Simulation summary

We ran PBEsol+DMFT on a vanadium-for-Hf substitution in CrHf$_{2}$N$_{6}$Zr$_{3}$ in No. 164 (1 in 6) and found that its maximum long-time d-shell magnetic moment in the paramagnetic phase is 2.466 μB and its largest instantaneous d-shell magnetic moment is 2.785 μB.

We ran PBEsol on a (11-20)-oriented surface of CoFe$_{2}$Ni$_{3}$ in No. 164 (6.2 Å film) and found that its magnetic moment per atom is 1.56 μ_B/atom.

We ran rev-vdW-DF2 on a neutral Al-on-Cu antisite defect in Ru₂PtCuAl₂ in Cmmm, #65 (24-atom cell) and found that its mean density of states in a window of roughly ±0.4 eV centred on E$_{F}$ is 0.681 states/eV per atom.

We ran rev-vdW-DF2 on Sb substituting for Te (site 2 of 2) in Ge4SeTe3 in Cm (1 in 9) (remark: doubtful: it includes the strain energy of another functional's geometry) and found that its ΔE$_{sub}$ is 0.66 eV.

When a neutral Sr vacancy defect (next to 4 Au and 8 Zn) in AuSr$_{2}$Zn$_{3}$ in No. 69 (36-atom cell, from the pure elements) is calculated with MACE-MPA-0 (machine-learned potential), the E$_{f}$ is 2.35 eV.

We ran MACE-MPA-0 (machine-learned potential) on a neutral C interstitial in AuAl in P4/nmm (32-atom cell, Al-rich) and found that its E$_{f}$ is 2.93 eV.

When a neutral Si vacancy in Lu5Si3 in P63/mcm (32-atom cell, Lu-rich) is calculated with r2SCAN+D3(BJ)+SOC (remark: doubtful: it includes the strain energy of another functional's geometry), the E$_{f}$ is 1.34 eV.

When a P-for-O substitution in Cl$_{2}$H$_{2}$MnO in No. 62 (12.5% P) is calculated with PBEsol+U, the calculated gap between the highest occupied and lowest unoccupied levels is 1.402 eV.

When a neutral Sn vacancy (next to 4 S and 2 Se) in TiSnS2Se2 in Cm (36-atom cell) is calculated with PBEsol, the mean density of states in a window of roughly ±0.4 eV centred on E$_{F}$ is 0.296 states/eV per atom.

When a (010)-oriented surface of As$_{2}$Ga$_{2}$InSb in No. 8 (10.5 Å film) is calculated with PBEsol, the E$_{vac}$ − E$_{VBM}$ is 4.81 eV.

We ran HSE06 on a neutral In vacancy defect (site 2 of 3) in AlInN$_{2}$ in No. 8 (32-atom cell) and found that its calculated largest gap near E$_{F}$ is 1.274 eV, its calculated gap between the highest occupied and lowest unoccupied levels is 1.274 eV, its total magnetization of the cell is 3 μB and its largest atomic spin magnetic moment is 0.667 μB. Experiment gives Al0.5In0.5N (alloy, wurtzite, P63mc) an optical gap of 2.56 eV (film, sputtered on sapphire, degenerate n-type 10^20-10^21 cm-3, Burstein-Moss shifted).

When a neutral Ga vacancy (14-fold site) in ScCoGa3 in Pm-3m (30-atom cell) is calculated with PBEsol, the mean density of states in a window of roughly ±0.4 eV centred on E$_{F}$ is 0.519 states/eV per atom.

We ran r²SCAN on a Bi-for-Cd substitution in chalcopyrite CdP$_{2}$Sn in No. 122 (1 in 8) and found that its unit cell dimension a is 6.005 angstrom, its c is 11.64 angstrom, its average distance from the dopant site to its 4 nearest neighbors is 2.776 angstrom and its ΔV/V (per-atom volumes) is 2.811 %.

When a Sn-for-Al substitution (next to 6 Al and 6 Cu) in Al$_{4}$Cu$_{3}$ in No. 166 (2.78% Sn) is calculated with r2SCAN+D3(BJ)-ATM, the mean density of states in a window of roughly ±0.4 eV centred on E$_{F}$ is 0.302 states/eV per atom.

When Ca$_{3}$FeO$_{4}$ in No. 221 is calculated with r²SCAN, the D$_{calc}$ is 3.915 g/cm3, the mean NN distance is 2.335 angstrom, the unit cell dimension a is 4.670 angstrom, the mean bond length at the Ca site for 6-fold coordination is 2.335 angstrom and the mean bond length at the Fe site for 6-fold coordination is 2.335 angstrom.

We ran HSE06 on a Fe-for-Mn substitution in C$_{2}$CaMnO$_{6}$ in No. 148 (1 in 4) (remark: doubtful) and found that its calculated largest gap near E$_{F}$ is 4.077 eV.

When BPt$_{2}$ in No. 194 is calculated with r²SCAN, the unit cell dimension a is 2.927 angstrom and the c is 10.34 angstrom.

We ran SG4 on a (11-20)-oriented surface of LaLuO$_{2}$ in No. 166 (10.1 Å film) and found that its mean density of states in a window of roughly ±0.2 eV centred on E$_{F}$ is 0.461 states/eV per atom.

We ran PBEsol+DMFT on a (100)-oriented surface of CoHfSi in No. 129 (7.4 Å film) and found that its maximum long-time d-shell magnetic moment in the paramagnetic phase is 0.173 μB, its largest instantaneous d-shell magnetic moment is 1.392 μB and its quasi-particle mass in units of the bare band mass is 1.164.

We ran r2SCAN+D4 on Ga$_{3}$In$_{2}$P$_{3}$S$_{3}$ in No. 6 and found that its calculated largest gap near E$_{F}$ is 1.628 eV and its calculated gap between the highest occupied and lowest unoccupied levels is 1.628 eV.

When a neutral Ru vacancy defect in Nb$_{2}$RuSi$_{2}$ in No. 12 (30-atom cell, from the pure elements) is calculated with r²SCAN, the E$_{f}$ is 3.46 eV.

When a neutral Al vacancy defect (site 2 of 2) in Al$_{2}$Ga$_{5}$InN$_{8}$ in No. 111 (32-atom cell) is calculated with r2SCAN+rVV10, the total magnetization of the cell is 3 μB and the largest atomic spin magnetic moment is 0.573 μB.

We ran r²SCAN on an isolated sheet of InO$_{3}$Sb in No. 148 (1 layer) and found that its E$_{vac}$ − E$_{VBM}$ is 5.78 eV.

We ran PBEsol+SOC on the (110) surface of RhCo3 in P4/mmm (3.6 Å film) and found that its E$_{surf}$ is 2.70 J/m2.

We ran r2SCAN+SOC on a (010)-oriented surface of Mo$_{2}$TaW in No. 44 (4.5 Å film) (remark: doubtful: it includes the strain energy of another functional's geometry) and found that its E$_{surf}$ is 3.10 J/m2.

When a (10-10)-oriented surface of Al$_{3}$CoSn$_{2}$Zr$_{3}$ in No. 189 (18.1 Å film) is calculated with PBEsol, the workfunction is 3.78 eV.

We ran r2SCAN+D3(BJ) on ZrNbSn2Se8 in Pm and found that its D$_{calc}$ is 5.668 g/cm3, its mean NN distance is 2.637 angstrom, its unit cell dimension a is 6.718 angstrom, its lattice parameter b is 3.738 angstrom, its c is 12.29 angstrom and its lattice angle β of the conventional cell is 90.05 °.

We ran HSE06 on a (11-20)-oriented surface of Al$_{2}$HfPd$_{4}$Ti in No. 187 (4.2 Å film) (remark: doubtful: it includes the strain energy of another functional's geometry) and found that its E$_{surf}$ is 1.79 J/m2.

When a La-for-Y substitution in In$_{2}$YZn in No. 123 (1 in 8) is calculated with r2SCAN+SOC, the ΔE$_{sub}$ is 0.22 eV.

When a (101)-oriented surface of GaNb$_{4}$Sb$_{2}$ in No. 140 (6.7 Å film) is calculated with r²SCAN, the mean density of states in a window of roughly ±0.2 eV centred on E$_{F}$ is 0.809 states/eV per atom.

When AlNbO$_{4}$ in No. 15 is calculated with HSE06, the cell volume per atom is 9.4 A^3/atom.

We ran mBEEF on a Sb-for-Si substitution in O$_{3}$SiZn in No. 72 (1 in 8) and found that its total magnetization of the cell is 1 μB and its largest atomic spin magnetic moment is 0.224 μB.